## FePd2Au2 (I4/mmm, #139)
r2SCAN results
C11: 216 GPa
C12: 123 GPa
C13: 155 GPa
C33: 190 GPa
C44: 59.3 GPa
C66: 41.7 GPa

## TlAgThSe3 (Cmcm)
r2SCAN+rVV10 results
effective mass of holes in the a direction: 0.97 m_0
effective mass of holes in the b direction: 1.8 m_0
hole eff. mass (c direction): 3.1 m_0

## Ba3AuBi3 (Imm2)
r2SCAN+rVV10 results
CIELAB lightness L*: 72
redness (a*): 2
b* coordinate in CIELAB colour space: 1
C*_ab: 2

## V11Ru (Immm, #71)
r2SCAN results
ρλ along the worst axis: 7.18 ×10⁻¹⁶ Ω m²

## SrCa2MoN4 (Pbca, #61)
r2SCAN + SOC results
electronic band gap at the r2SCAN+SOC level: 2.76 eV

## Cu3Al (Pnma)
r2SCAN results
hyperbolic window width: 0.00 eV
average interband ε₂ between 800 and 2500 nm: 33

## FeNi2InN (P4/mmm)
HSE06 results
calculated band-gap energy: 0.00 eV

## IrZn (C2/m, #12)
r2SCAN results
calculated band-gap energy: 0.00 eV

## Zr2CoZn3 (R-3m, #166)
r2SCAN results
magnetization M: 0.04 μ_B/atom

## HfFeB2 (Pnma)
r2SCAN results
mean Bader atomic volume of hafnium: 12.0 Å^3
mean Bader atomic volume of iron: 11.1 Å^3
mean Bader atomic volume of boron: 9.2 Å^3

## C5H5ClN2 (P21/c, #14)
r2SCAN+rVV10 results
formation energy per atom: -0.09 eV atom⁻¹

## Y2Pd3Ge5 (Ibam, #72)
r2SCAN results
density of states at the Fermi energy: 0.31 per eV per atom

## Mg3AuAl3Si2 (P-62m, #189)
r2SCAN results
ρλ along the worst axis: 26.6 ×10⁻¹⁶ Ω m²

## SrNbSi2O7 (C2, #5)
HSE06 results
calculated E_g (direct): 2.39 eV

## ScTe (P4/nmm, #129)
HSE06 results
calculated band-gap energy: 0.00 eV

## C25H32N2O7 (P1, #1)
r2SCAN+rVV10 results
bandgap pressure coefficient α_P: -98.4 meV/GPa
calculated derivative of the band gap with respect to ln V: 0.83 eV
calculated logarithmic volume derivative of the minimum direct bandgap: 0.97 eV
bulk modulus (K): 8.4 GPa

## K2Ag2NiCl6 (C2/m)
HSE06 results
calculated band-gap energy: 3.73 eV

## MgAgAu2 (I4/mmm, #139)
r2SCAN results
intensity reflection coefficient at 450 nm: 75 %
intensity reflection coefficient at 550 nm: 75 %
intensity reflection coefficient at 633 nm: 78 %
intensity reflection coefficient at 650 nm: 80 %

## HfNbN2 (Pbcm, #57)
r2SCAN results
volume: 11.1 Å^3/atom

## ScFe6Al6 (Immm, #71)
r2SCAN results
mean Bader effective charge Q_B of Sc: 1.52 e
mean Bader effective charge Q_B of Fe: -1.31 e
mean Bader effective charge Q_B of Al: 1.05 e

## Na3Ce2TiS6 (C2/m, #12)
r2SCAN results
electron mass 12° off the a-axis: 2.7 m_0
electron effective mass at 12° from the normal to the ab plane: 4.0 m_0
electron effective mass m_e* along the b direction: 5.8 m_0

## PCl5 (C2/m, #12)
r2SCAN+rVV10 results
electron effective mass: 2.80 m_0

## Cr3Fe (P2/m, #10)
r2SCAN results
magnetization M: 0.00 μ_B/atom

## LaRhZnSi2 (I-4m2, #119)
r2SCAN results
free-carrier plasma energy without interband screening: 4.08 eV
lowest of the three principal unscreened plasma energies: 3.79 eV
energy of the lowest-lying plasmon: 15.20 eV
solar absorptivity of the opaque material: 47 %
luminous transmittance of a 10 nm thick film: 27 %
hyperbolic window width: 0.00 eV